Simulation summary

r²SCAN+D4 gives In3AlSe4 in P1 (remark: doubtful: the cell and its end members may not have kept one structure) a formation energy referenced to the C2/m phases of InSe and AlSe of -2.901 meV per atom.